Calculated properties

Formula, Method, Minimum atom–atom distance between film and substrate [Å], Interfacial dipole [eV]
"orthorhombic PdSi(111)/cubic CaO(100), fit 2", r²SCAN+rVV10, 1.74, 3.22